Computed values

crystal & system & functional & remark & E_vac − E_VBM [eV] \\
\hline
gallium telluride GaTe & two-dimensional crystal, in the unit cell of GaSe & PBE & - & 4.46 \\
Pt2SSe3 & sheet, +2% biaxial strain in its plane & PBE & doubtful & 5.59 \\
ZnSnBr6 & sheet & PBE & - & 7.17 \\
InGaSSe & two-dimensional crystal & BLYP & doubtful & 5.80 \\
SnSSe & two-dimensional crystal & r²SCAN & doubtful & 5.92 \\
SnNBr & two-dimensional crystal & LDA & - & 6.38 \\
Ge2Sb2S5 & two-dimensional crystal & HSE06 & - & 5.76 \\
hafnium zirconium sulfide Hf3Zr2S10 & two-dimensional crystal, uniaxial strain of +1% parallel to the shortest primitive vector & PBEsol & - & 6.32 \\
Zr3Se5S & two-dimensional crystal & PBE & - & 5.72 \\
ZrNBr & sheet & HSE06 & - & 6.90 \\
GeBi2Te4 & two-dimensional crystal & HSE06@PBE & doubtful & 4.79 \\
CdI2 & sheet & PW91 & - & 6.45 \\
zirconium tin sulfide ZrSn3S8 & two-dimensional crystal, uniaxial strain ε_yy = -0.75%, y in-plane and ⊥ shortest lattice vector & PBE & - & 6.65 \\
SnGeBi4Te8 & two-dimensional crystal, biaxial in-plane strain ε = +1.2% & HSE06@PBE & - & 5.24 \\
thallium bromide TlBr & two-dimensional crystal, biaxial in-plane strain ε = +3.2% & LDA & - & 5.65 \\
ZrSeTe & two-dimensional crystal & r²SCAN & - & 5.06 \\
GeSb2SeTe3 & sheet, -0.5% uniaxial strain along a shortest lattice vector & HSE06 & doubtful: the k-points may have missed a band edge, or a crossing of bands & 5.10 \\
molybdenum selenide MoSe2 & two-dimensional crystal, biaxial in-plane strain ε = +2% & revPBE & - & 5.33 \\
zirconium tin sulfide ZrSnS4 & two-dimensional crystal, uniaxial strain ε_yy = +1.6%, y in-plane and ⊥ shortest lattice vector & r²SCAN & - & 6.91 \\
zirconium selenide ZrSe3 & two-dimensional crystal & PBEsol & - & 5.20 \\
BAs & two-dimensional crystal & r²SCAN+rVV10 & - & 5.10 \\
Pt3S3Te2Se & sheet, -1% biaxial strain in its plane & LDA & doubtful & 5.24 \\
BiSb3Se3Te3 & two-dimensional crystal & LDA & doubtful & 5.66 \\
zirconium tin oxide ZrSnO4 & two-dimensional crystal & HSE06 & - & 9.11 \\
MoS2 & sheet, +1% biaxial strain in its plane & LAK & - & 6.04 \\
Sn2SSe & two-dimensional crystal & rev-vdW-DF2 & doubtful & 4.56 \\
ZrSSe & two-dimensional crystal & PBE & doubtful & 6.06 \\
In4TeSeS2 & two-dimensional crystal, uniaxial strain ε_yy = +1%, y in-plane and ⊥ shortest lattice vector & PBE & doubtful & 5.91 \\
molybdenum telluride MoTe2 & two-dimensional crystal, uniaxial strain ε_yy = -1.6%, y in-plane and ⊥ shortest lattice vector & r²SCAN & - & 5.04 \\
HfPtS2Se2 & sheet & LDA & doubtful & 5.96 \\
PtTe2 & sheet & r²SCAN & - & 4.92 \\
Hf2TiS6 & sheet & rev-vdW-DF2 & - & 6.27 \\